Simulation summary

crystal; symmetry; system; theory; remark; largest atomic shift in the host crystal [Å]
CuMnSb; I-4m2; neutral O interstitial (O(i)), supercell of 24 atoms; PBEsol; -; 0.440
In3Cu5O4; P2; neutral In self-interstitial (In(i)), supercell of 24 atoms; PBE; -; 1.289
Ta5AuS; F-43m; neutral S interstitial, 28-atom cell; PBE; -; 0.281
spinel CdGa2O4; Fd-3m; neutral H interstitial (H(i)), supercell of 28 atoms; PBE; -; 0.444
ordered Mg0.5Zn0.5O; R-3m; neutral H interstitial (H(i)), supercell of 28 atoms; PBEsol; -; 0.226
wurtzite AlAs; -; neutral Cu interstitial (Cu(i)), supercell of 36 atoms; PBEsol; -; 0.074
Si; -; neutral O interstitial (O(i)), supercell of 32 atoms; PBEsol; -; 0.406
In2GeSiO7; Cm; neutral vacancy on the O sublattice (V(O)) (site 2 of 5), supercell of 33 atoms; PBE; -; 0.683
BaPbZr2O6; Amm2; neutral Ba interstitial, 30-atom cell; PBEsol; -; 3.257
alpha-Ga2O3; R-3c; neutral O self-interstitial (O(i)), supercell of 40 atoms; PBEsol; -; 0.732
TiSi3C4; P3m1; neutral Ti interstitial, 32-atom cell; PBEsol; -; 0.825
TaPtSe4; P-3m1; neutral Ta self-interstitial (Ta(i)), supercell of 24 atoms; rev-vdW-DF2; -; 0.408
Pd6AlBBi; P-6; neutral B interstitial, 27-atom cell; r2SCAN; -; 0.860
Hf2ZrTiO8; Pm; neutral vacancy on the O sublattice (V(O)) (next to 1 Ti), supercell of 24 atoms; PBEsol; -; 0.173
CaAu5; F-43m; neutral O interstitial, 24-atom cell; PBEsol; -; 0.544
InGaO3; R-3; neutral H interstitial (H(i)), supercell of 40 atoms; PBE; -; 0.420
Ta3B2; P4/mbm; neutral B vacancy, 30-atom cell; PBE; -; 0.105
ZnAl2O4 spinel; Fd-3m; neutral Li interstitial, 28-atom cell; r2SCAN; -; 0.303
ordered In0.4Ga0.6As; R3m; neutral In self-interstitial (In(i)), supercell of 30 atoms; PBE; -; 2.494
KO3Br; R3m; neutral Br interstitial, 45-atom cell; PBE; -; 1.312
Ti2CoNiSi8; Cmmm; neutral Ni self-interstitial (Ni(i)), supercell of 24 atoms; PBE; -; 0.089
alpha-SnO; P4/nmm; neutral Sn interstitial, 32-atom cell; PBE+D3(BJ); -; 0.802
KNbO3; Pm; neutral H interstitial (H(i)), supercell of 30 atoms; PBEsol; doubtful: a reported test of magnetic order or of stability may not show what is said of it; 0.161
Ti2CO; R-3m; neutral C interstitial, 28-atom cell; PBEsol; -; 0.357
tetragonal WO3; P4/ncc; neutral W self-interstitial (W(i)), supercell of 32 atoms; PBEsol; -; 0.454
Ge2N2O; Cmc21; neutral Li interstitial (Li(i)), supercell of 30 atoms; PBEsol; -; 0.273
ordered Cd0.5Zn0.5Te; P-4m2; neutral O interstitial (O(i)), supercell of 32 atoms; r2SCAN; -; 0.592
β-Ge3N4; P63/m; neutral Cu interstitial, 28-atom cell; LDA; -; 0.439
ordered Sn0.25Si0.75; P-4m2; neutral Li interstitial (Li(i)), supercell of 32 atoms; PBE; -; 0.048
ordered CdS0.5Te0.5; R3m; neutral Te self-interstitial (Te(i)), supercell of 28 atoms; PBEsol; -; 2.730
Hf2TiC3; I4/mmm; neutral H interstitial, 30-atom cell; PBEsol; -; 0.124
cubic Y2O3; Ia-3; neutral Li interstitial, 40-atom cell; PBEsol; -; 0.245